First-principles data

orthorhombic Hf₂Ni₃Si₄ in Cmce, r2SCAN structure, axes a < c < b
functional: PBEsol
ballistic-limit conductance per cross-sectional area, current crossing the (111) plane: 0.417 ×10¹⁵ S/m²

Ti2Rh in I4/mmm
functional: r2SCAN
remark: not checked against measurements
ballistic-limit conductance per cross-sectional area, current crossing the (001) plane: 0.404 ×10¹⁵ S/m²
ballistic-limit conductance per cross-sectional area, current crossing the (100) plane: 0.584 ×10¹⁵ S/m²
ballistic-limit conductance per cross-sectional area, current crossing the (110) plane: 0.508 ×10¹⁵ S/m²
ballistic-limit conductance per cross-sectional area, current crossing the (101) plane: 0.564 ×10¹⁵ S/m²
ballistic-limit conductance per cross-sectional area, current crossing the (111) plane: 0.511 ×10¹⁵ S/m²
mean ballistic G/A, averaged over all planes: 0.501 ×10¹⁵ S/m²

LuMo₆Se₈ Chevrel phase, r2SCAN structure
functional: r2SCAN
ballistic-limit conductance per cross-sectional area, current crossing the (0001) plane: 0.231 ×10¹⁵ S/m²
ballistic-limit conductance per cross-sectional area, current crossing the (10-10) plane: 0.0916 ×10¹⁵ S/m²
ballistic-limit conductance per cross-sectional area, current crossing the (11-20) plane: 0.0929 ×10¹⁵ S/m²
ballistic-limit conductance per cross-sectional area, current crossing the (10-11) plane: 0.150 ×10¹⁵ S/m²

orthorhombic Ba₃Sn₅ in Cmcm, r2SCAN structure, axes b < a < c
functional: r²SCAN+SOC
ballistic-limit conductance per cross-sectional area, current crossing the (001) plane: 0.184 ×10¹⁵ S/m²
ballistic-limit conductance per cross-sectional area, current crossing the (100) plane: 0.155 ×10¹⁵ S/m²
ballistic-limit conductance per cross-sectional area, current crossing the (010) plane: 0.182 ×10¹⁵ S/m²
ballistic-limit conductance per cross-sectional area, current crossing the (110) plane: 0.178 ×10¹⁵ S/m²
ballistic-limit conductance per cross-sectional area, current crossing the (101) plane: 0.171 ×10¹⁵ S/m²
ballistic-limit conductance per cross-sectional area, current crossing the (011) plane: 0.188 ×10¹⁵ S/m²

tetragonal CaCu₄Al₈ in I4/mmm, r2SCAN structure
functional: PBEsol
ballistic-limit conductance per cross-sectional area, current crossing the (001) plane: 0.390 ×10¹⁵ S/m²
ballistic-limit conductance per cross-sectional area, current crossing the (100) plane: 0.393 ×10¹⁵ S/m²
ballistic-limit conductance per cross-sectional area, current crossing the (110) plane: 0.431 ×10¹⁵ S/m²
ballistic-limit conductance per cross-sectional area, current crossing the (101) plane: 0.403 ×10¹⁵ S/m²
ballistic-limit conductance per cross-sectional area, current crossing the (111) plane: 0.418 ×10¹⁵ S/m²

orthorhombic ZrVP in Pnma, r2SCAN structure, axes b < a < c
functional: r2SCAN
ballistic-limit conductance per cross-sectional area, current crossing the (111) plane: 0.326 ×10¹⁵ S/m²

orthorhombic Sc₃RhC₄ in Immm, r2SCAN structure, axes a < b < c
functional: HSE06
remark: the lattice has imaginary phonons at 295 K in one or more functionals
ballistic-limit conductance per cross-sectional area, current crossing the (001) plane: 0.105 ×10¹⁵ S/m²
ballistic-limit conductance per cross-sectional area, current crossing the (100) plane: 0.517 ×10¹⁵ S/m²
ballistic-limit conductance per cross-sectional area, current crossing the (010) plane: 0.501 ×10¹⁵ S/m²
ballistic-limit conductance per cross-sectional area, current crossing the (110) plane: 0.487 ×10¹⁵ S/m²
ballistic-limit conductance per cross-sectional area, current crossing the (101) plane: 0.500 ×10¹⁵ S/m²
ballistic-limit conductance per cross-sectional area, current crossing the (011) plane: 0.474 ×10¹⁵ S/m²

Al in Fm-3m, r2SCAN structure
functional: LAK
ballistic-limit conductance per cross-sectional area, current crossing the (001) plane: 1.44 ×10¹⁵ S/m²
ballistic-limit conductance per cross-sectional area, current crossing the (110) plane: 1.34 ×10¹⁵ S/m²
ballistic-limit conductance per cross-sectional area, current crossing the (111) plane: 1.37 ×10¹⁵ S/m²

full-Heusler LiRhGa₂, r2SCAN structure
functional: r2SCAN
ballistic-limit conductance per cross-sectional area, current crossing the (001) plane: 0.932 ×10¹⁵ S/m²
ballistic-limit conductance per cross-sectional area, current crossing the (110) plane: 0.891 ×10¹⁵ S/m²
ballistic-limit conductance per cross-sectional area, current crossing the (111) plane: 0.925 ×10¹⁵ S/m²

La2PI2 in P-3m1, r2SCAN structure
functional: LAK
remark: without dispersion, so weakly bound layers or chains may lie too far apart
ballistic-limit conductance per cross-sectional area, current crossing the (0001) plane: 0.0288 ×10¹⁵ S/m²
ballistic-limit conductance per cross-sectional area, current crossing the (10-10) plane: 0.248 ×10¹⁵ S/m²
ballistic-limit conductance per cross-sectional area, current crossing the (11-20) plane: 0.252 ×10¹⁵ S/m²
ballistic-limit conductance per cross-sectional area, current crossing the (10-11) plane: 0.236 ×10¹⁵ S/m²

TiIr in P4/mmm, r2SCAN structure
functional: r²SCAN+SOC
remark: the lattice has imaginary phonons at 295 K in one or more functionals
ballistic-limit conductance per cross-sectional area, current crossing the (001) plane: 1.18 ×10¹⁵ S/m²
ballistic-limit conductance per cross-sectional area, current crossing the (100) plane: 0.931 ×10¹⁵ S/m²
ballistic-limit conductance per cross-sectional area, current crossing the (110) plane: 0.947 ×10¹⁵ S/m²
ballistic-limit conductance per cross-sectional area, current crossing the (101) plane: 1.15 ×10¹⁵ S/m²
ballistic-limit conductance per cross-sectional area, current crossing the (111) plane: 1.11 ×10¹⁵ S/m²

orthorhombic SrHg₂ in Imma, r2SCAN structure, axes a < b < c
functional: r²SCAN+SOC
ballistic-limit conductance per cross-sectional area, current crossing the (001) plane: 0.341 ×10¹⁵ S/m²
ballistic-limit conductance per cross-sectional area, current crossing the (100) plane: 0.351 ×10¹⁵ S/m²
ballistic-limit conductance per cross-sectional area, current crossing the (010) plane: 0.357 ×10¹⁵ S/m²
ballistic-limit conductance per cross-sectional area, current crossing the (110) plane: 0.389 ×10¹⁵ S/m²
ballistic-limit conductance per cross-sectional area, current crossing the (101) plane: 0.357 ×10¹⁵ S/m²
ballistic-limit conductance per cross-sectional area, current crossing the (011) plane: 0.388 ×10¹⁵ S/m²

orthorhombic MgGa₂ in Pbam, r2SCAN structure, axes c < a < b
functional: r²SCAN+SOC
ballistic-limit conductance per cross-sectional area, current crossing the (001) plane: 0.520 ×10¹⁵ S/m²
ballistic-limit conductance per cross-sectional area, current crossing the (100) plane: 0.388 ×10¹⁵ S/m²
ballistic-limit conductance per cross-sectional area, current crossing the (010) plane: 0.266 ×10¹⁵ S/m²
ballistic-limit conductance per cross-sectional area, current crossing the (110) plane: 0.379 ×10¹⁵ S/m²
ballistic-limit conductance per cross-sectional area, current crossing the (101) plane: 0.500 ×10¹⁵ S/m²
ballistic-limit conductance per cross-sectional area, current crossing the (011) plane: 0.515 ×10¹⁵ S/m²

beta-Pd₂As, r2SCAN structure
functional: PBEsol
ballistic-limit conductance per cross-sectional area, current crossing the (0001) plane: 0.515 ×10¹⁵ S/m²
ballistic-limit conductance per cross-sectional area, current crossing the (10-10) plane: 0.529 ×10¹⁵ S/m²
ballistic-limit conductance per cross-sectional area, current crossing the (11-20) plane: 0.528 ×10¹⁵ S/m²
ballistic-limit conductance per cross-sectional area, current crossing the (10-11) plane: 0.516 ×10¹⁵ S/m²

orthorhombic LaNiSn in Pnma, r2SCAN structure, axes b < c < a
functional: r2SCAN
ballistic-limit conductance per cross-sectional area, current crossing the (001) plane: 0.268 ×10¹⁵ S/m²
ballistic-limit conductance per cross-sectional area, current crossing the (100) plane: 0.370 ×10¹⁵ S/m²
ballistic-limit conductance per cross-sectional area, current crossing the (010) plane: 0.355 ×10¹⁵ S/m²
ballistic-limit conductance per cross-sectional area, current crossing the (110) plane: 0.346 ×10¹⁵ S/m²
ballistic-limit conductance per cross-sectional area, current crossing the (101) plane: 0.328 ×10¹⁵ S/m²
ballistic-limit conductance per cross-sectional area, current crossing the (011) plane: 0.324 ×10¹⁵ S/m²

skutterudite LaOs₄As₁₂, r2SCAN structure
functional: r²SCAN+SOC
ballistic-limit conductance per cross-sectional area, current crossing the (001) plane: 0.203 ×10¹⁵ S/m²
ballistic-limit conductance per cross-sectional area, current crossing the (110) plane: 0.211 ×10¹⁵ S/m²
ballistic-limit conductance per cross-sectional area, current crossing the (111) plane: 0.217 ×10¹⁵ S/m²

orthorhombic Pt₂Ga in Pmma, r2SCAN structure, axes b < c < a
functional: LAK
ballistic-limit conductance per cross-sectional area, current crossing the (001) plane: 0.103 ×10¹⁵ S/m²
ballistic-limit conductance per cross-sectional area, current crossing the (100) plane: 0.129 ×10¹⁵ S/m²
ballistic-limit conductance per cross-sectional area, current crossing the (010) plane: 0.159 ×10¹⁵ S/m²
ballistic-limit conductance per cross-sectional area, current crossing the (110) plane: 0.161 ×10¹⁵ S/m²
ballistic-limit conductance per cross-sectional area, current crossing the (101) plane: 0.109 ×10¹⁵ S/m²
ballistic-limit conductance per cross-sectional area, current crossing the (011) plane: 0.150 ×10¹⁵ S/m²

cubic Mo₃Ni₂N in P4₁32, r2SCAN structure
functional: PBEsol
ballistic-limit conductance per cross-sectional area, current crossing the (001) plane: 0.203 ×10¹⁵ S/m²
ballistic-limit conductance per cross-sectional area, current crossing the (110) plane: 0.188 ×10¹⁵ S/m²
ballistic-limit conductance per cross-sectional area, current crossing the (111) plane: 0.196 ×10¹⁵ S/m²

TlMo6Se8 in R-3, r2SCAN structure
functional: r²SCAN+SOC
ballistic-limit conductance per cross-sectional area, current crossing the (0001) plane: 0.162 ×10¹⁵ S/m²
ballistic-limit conductance per cross-sectional area, current crossing the (10-10) plane: 0.144 ×10¹⁵ S/m²
ballistic-limit conductance per cross-sectional area, current crossing the (11-20) plane: 0.144 ×10¹⁵ S/m²
ballistic-limit conductance per cross-sectional area, current crossing the (10-11) plane: 0.145 ×10¹⁵ S/m²

tetragonal Nb₅Si₃ (pentaniobium trisilicide) in I4/mcm, r2SCAN structure
functional: HSE06
ballistic-limit conductance per cross-sectional area, current crossing the (001) plane: 0.434 ×10¹⁵ S/m²
ballistic-limit conductance per cross-sectional area, current crossing the (100) plane: 0.415 ×10¹⁵ S/m²
ballistic-limit conductance per cross-sectional area, current crossing the (110) plane: 0.422 ×10¹⁵ S/m²
ballistic-limit conductance per cross-sectional area, current crossing the (101) plane: 0.423 ×10¹⁵ S/m²
ballistic-limit conductance per cross-sectional area, current crossing the (111) plane: 0.423 ×10¹⁵ S/m²

HgPt2Se3 in P-3m1, r2SCAN structure
functional: LAK
ballistic-limit conductance per cross-sectional area, current crossing the (0001) plane: 0.0676 ×10¹⁵ S/m²
ballistic-limit conductance per cross-sectional area, current crossing the (10-10) plane: 0.0844 ×10¹⁵ S/m²
ballistic-limit conductance per cross-sectional area, current crossing the (11-20) plane: 0.0848 ×10¹⁵ S/m²
ballistic-limit conductance per cross-sectional area, current crossing the (10-11) plane: 0.0749 ×10¹⁵ S/m²

SrRh2Ge2 in I4/mmm, r2SCAN structure
functional: LAK
ballistic-limit conductance per cross-sectional area, current crossing the (001) plane: 0.402 ×10¹⁵ S/m²
ballistic-limit conductance per cross-sectional area, current crossing the (100) plane: 0.319 ×10¹⁵ S/m²
ballistic-limit conductance per cross-sectional area, current crossing the (110) plane: 0.318 ×10¹⁵ S/m²
ballistic-limit conductance per cross-sectional area, current crossing the (101) plane: 0.345 ×10¹⁵ S/m²
ballistic-limit conductance per cross-sectional area, current crossing the (111) plane: 0.326 ×10¹⁵ S/m²

Zr5Ir3 in P63/mcm, r2SCAN structure
functional: LAK
ballistic-limit conductance per cross-sectional area, current crossing the (0001) plane: 0.510 ×10¹⁵ S/m²
ballistic-limit conductance per cross-sectional area, current crossing the (10-10) plane: 0.290 ×10¹⁵ S/m²
ballistic-limit conductance per cross-sectional area, current crossing the (11-20) plane: 0.290 ×10¹⁵ S/m²
ballistic-limit conductance per cross-sectional area, current crossing the (10-11) plane: 0.468 ×10¹⁵ S/m²

TaRhSi in Pnma, r2SCAN structure, axes b < a < c
functional: PBEsol
ballistic-limit conductance per cross-sectional area, current crossing the (001) plane: 0.142 ×10¹⁵ S/m²
ballistic-limit conductance per cross-sectional area, current crossing the (100) plane: 0.139 ×10¹⁵ S/m²
ballistic-limit conductance per cross-sectional area, current crossing the (010) plane: 0.175 ×10¹⁵ S/m²
ballistic-limit conductance per cross-sectional area, current crossing the (110) plane: 0.164 ×10¹⁵ S/m²
ballistic-limit conductance per cross-sectional area, current crossing the (101) plane: 0.138 ×10¹⁵ S/m²
ballistic-limit conductance per cross-sectional area, current crossing the (011) plane: 0.170 ×10¹⁵ S/m²

cubic Li₂PdGa in F-43m
functional: PBEsol
remark: not checked against measurements
ballistic-limit conductance per cross-sectional area, current crossing the (001) plane: 0.947 ×10¹⁵ S/m²
ballistic-limit conductance per cross-sectional area, current crossing the (110) plane: 0.899 ×10¹⁵ S/m²
ballistic-limit conductance per cross-sectional area, current crossing the (111) plane: 0.913 ×10¹⁵ S/m²
mean ballistic G/A, averaged over all planes: 0.919 ×10¹⁵ S/m²

SrPtIn4 in Cmcm, r2SCAN structure, axes a < c < b
functional: LAK
ballistic-limit conductance per cross-sectional area, current crossing the (111) plane: 0.463 ×10¹⁵ S/m²

tetragonal VRh in P4/mmm, r2SCAN structure
functional: r2SCAN
remark: the lattice has imaginary phonons at 295 K in one or more functionals
ballistic-limit conductance per cross-sectional area, current crossing the (001) plane: 1.22 ×10¹⁵ S/m²
ballistic-limit conductance per cross-sectional area, current crossing the (100) plane: 1.35 ×10¹⁵ S/m²
ballistic-limit conductance per cross-sectional area, current crossing the (110) plane: 1.51 ×10¹⁵ S/m²
ballistic-limit conductance per cross-sectional area, current crossing the (101) plane: 1.43 ×10¹⁵ S/m²
ballistic-limit conductance per cross-sectional area, current crossing the (111) plane: 1.52 ×10¹⁵ S/m²

ScPtSi in Pnma, r2SCAN structure, axes b < a < c
functional: r²SCAN+SOC
ballistic-limit conductance per cross-sectional area, current crossing the (001) plane: 0.236 ×10¹⁵ S/m²
ballistic-limit conductance per cross-sectional area, current crossing the (100) plane: 0.299 ×10¹⁵ S/m²
ballistic-limit conductance per cross-sectional area, current crossing the (010) plane: 0.596 ×10¹⁵ S/m²
ballistic-limit conductance per cross-sectional area, current crossing the (110) plane: 0.521 ×10¹⁵ S/m²
ballistic-limit conductance per cross-sectional area, current crossing the (101) plane: 0.280 ×10¹⁵ S/m²
ballistic-limit conductance per cross-sectional area, current crossing the (011) plane: 0.534 ×10¹⁵ S/m²

1T-iridium ditelluride, r2SCAN structure
functional: PBEsol
remark: without dispersion, so weakly bound layers or chains may lie too far apart
ballistic-limit conductance per cross-sectional area, current crossing the (0001) plane: 0.439 ×10¹⁵ S/m²
ballistic-limit conductance per cross-sectional area, current crossing the (10-10) plane: 0.614 ×10¹⁵ S/m²
ballistic-limit conductance per cross-sectional area, current crossing the (11-20) plane: 0.611 ×10¹⁵ S/m²
ballistic-limit conductance per cross-sectional area, current crossing the (10-11) plane: 0.570 ×10¹⁵ S/m²

orthorhombic LiSr₂Ge₃ in Fddd, r2SCAN structure, axes a < b < c
functional: PBEsol
ballistic-limit conductance per cross-sectional area, current crossing the (001) plane: 0.0541 ×10¹⁵ S/m²
ballistic-limit conductance per cross-sectional area, current crossing the (100) plane: 0.0618 ×10¹⁵ S/m²
ballistic-limit conductance per cross-sectional area, current crossing the (010) plane: 0.0795 ×10¹⁵ S/m²
ballistic-limit conductance per cross-sectional area, current crossing the (110) plane: 0.0677 ×10¹⁵ S/m²
ballistic-limit conductance per cross-sectional area, current crossing the (101) plane: 0.0618 ×10¹⁵ S/m²
ballistic-limit conductance per cross-sectional area, current crossing the (011) plane: 0.0725 ×10¹⁵ S/m²

orthorhombic YNiGe in Pnma, r2SCAN structure, axes b < a < c
functional: r2SCAN
ballistic-limit conductance per cross-sectional area, current crossing the (111) plane: 0.521 ×10¹⁵ S/m²

cubic NiZnSb in F-43m
functional: RPBE
remark: not checked against measurements
ballistic-limit conductance per cross-sectional area, current crossing the (001) plane: 0.716 ×10¹⁵ S/m²
ballistic-limit conductance per cross-sectional area, current crossing the (110) plane: 0.704 ×10¹⁵ S/m²
ballistic-limit conductance per cross-sectional area, current crossing the (111) plane: 0.735 ×10¹⁵ S/m²
mean ballistic G/A, averaged over all planes: 0.718 ×10¹⁵ S/m²